[DFT (r2SCAN)] AlIn5N2Sb4 (Pm, No. 6), neutral Cu interstitial (Cu_i), 24-atom cell, μ_i = μ_i(pure element): formation energy = 0.7 eV
[DFT (PBEsol)] GeSi2N4 (Pm), neutral N vacancy (site 2 of 8), 28-atom cell, from the pure elements (remark: doubtful: it includes the strain energy of another functional's geometry): formation energy = 4.2 eV
[SevenNet-l3i5 (machine-learned potential)] ordered Mg0.5Zn0.5O (P-4m2, No. 115), neutral antisite Zn on the Mg sublattice (Zn_Mg), 32-atom cell, μ_i = μ_i(pure element): formation energy = 2.3 eV
[PET-OMat-S+D3(BJ) (machine-learned potential)] Ga4TeSeS2 (P3m1, No. 156), neutral antisite Te on the Ga sublattice (Te_Ga) (site 4 of 4), 32-atom cell, μ_i = μ_i(pure element): formation energy = 3.0 eV
[DFT (PBEsol)] Ni, neutral native Ni interstitial (Ni_i), 27-atom cell, μ_i = μ_i(pure element) (remark: doubtful): formation energy = 6.1 eV
[SevenNet-l3i5+D3(BJ) (machine-learned potential)] Cd2PbSeTe2 (Cm, No. 8), neutral Te vacancy (V_Te) (site 4 of 4), 36-atom cell, μ_i = μ_i(pure element): formation energy = 1.6 eV
[PBE+D3(BJ)] TiS3 (P21/m, No. 11), neutral Ti vacancy (V_Ti), Ti-rich chemical potentials, 32 atoms per supercell, biaxial ε_∥ = -1% in (001): formation energy = 6.7 eV
[DFT (PBEsol)] Zn2CdMgO4 (P3m1, No. 156), neutral native Cd interstitial (Cd_i), 32-atom cell, μ_i = μ_i(pure element): formation energy = 2.9 eV
[PW91] AlGa3Mg2O8 (Imm2, No. 44), neutral Ga vacancy (V_Ga) (4-fold site), 28-atom cell, μ_i = μ_i(pure element) (remark: doubtful: it includes the strain energy of another functional's geometry): formation energy = 9.7 eV
[DFT (PBE)] PdLi (P-6m2, No. 187), neutral Li vacancy (V_Li), in the lithium-rich limit, using a cell of 36 atoms (remark: doubtful: it includes the strain energy of another functional's geometry): formation energy = 1.0 eV
[DFT (r2SCAN)] Al5Co (P2/m, No. 10), neutral Al vacancy (V_Al) (next to 8 Al and 4 Co), in the aluminum-rich limit, using a cell of 36 atoms (remark: doubtful: it includes the strain energy of another functional's geometry): formation energy = 0.9 eV
[DFT (PBE)] PtBaSi3 (I4mm, No. 107), neutral native Pt interstitial (Pt_i), 25-atom cell, μ_i = μ_i(pure element) (remark: doubtful: it includes the strain energy of another functional's geometry): formation energy = 1.2 eV
[DFT (PBEsol)] BeO (P42/mnm, No. 136), neutral O vacancy (V_O), in the oxygen-rich limit, using a cell of 32 atoms: formation energy = 7.4 eV
[MACE-MPA-0+D3(BJ) (machine-learned potential)] HfTiO4 (P21), neutral Hf-on-Ti antisite, 24-atom cell, from the pure elements: formation energy = -1.8 eV
[DFT (PBEsol)] PdPt7GeSi7 (Pm, No. 6), neutral Si vacancy (V_Si) (site 4 of 7), 32-atom cell, μ_i = μ_i(pure element): formation energy = 1.2 eV
[DFT (LDA)] A15 SnNb3 (Pm-3n, No. 223), neutral antisite Sn on the Nb sublattice (Sn_Nb), in the tin-rich limit, using a cell of 32 atoms (remark: doubtful: it includes the strain energy of another functional's geometry): formation energy = -0.2 eV
[DFT (PBEsol)] AlCd2AgTe4 (Pmm2, No. 25), neutral native Al interstitial (Al_i), 32-atom cell, μ_i = μ_i(pure element): formation energy = 1.5 eV
[r2SCAN+D3(BJ)-ATM] ReMo3S8 (Pmm2, No. 25), neutral native Mo interstitial (Mo_i), 24-atom cell, μ_i = μ_i(pure element): formation energy = 1.8 eV
[rSCAN] IrLaSi3 (I4mm, No. 107), neutral antisite Ir on the La sublattice (Ir_La), 25-atom cell, μ_i = μ_i(pure element) (remark: doubtful: it includes the strain energy of another functional's geometry): formation energy = 4.4 eV
[optB88-vdW] ZrHf2C3 (P-3m1, No. 164), neutral native C interstitial (C_i), 24-atom cell, μ_i = μ_i(pure element) (remark: doubtful: it includes the strain energy of another functional's geometry): formation energy = 4.2 eV
[MACE-MPA-0 (machine-learned potential)] Sn2Ge3SiN8 (C2/m), neutral Ge vacancy (6-fold site), 28-atom cell, from the pure elements: formation energy = 5.3 eV
[DFT (LDA)] Sc4InN5 (R-3m), neutral N vacancy (site 1 of 3), 30-atom cell, from the pure elements (remark: doubtful: it includes the strain energy of another functional's geometry): formation energy = 4.1 eV
[optB86b-vdW] WMoZrHf3N6 (R3, No. 146), neutral Hf vacancy (V_Hf) (site 2 of 3), 48-atom cell, μ_i = μ_i(pure element) (remark: doubtful: it includes the strain energy of another functional's geometry): formation energy = 2.3 eV
[PET-OMat-S+D3(BJ) (machine-learned potential)] ordered AlTe0.5Se0.5 (R3m, No. 160), neutral Li interstitial (Li_i), 28-atom cell, μ_i = μ_i(pure element): formation energy = -0.9 eV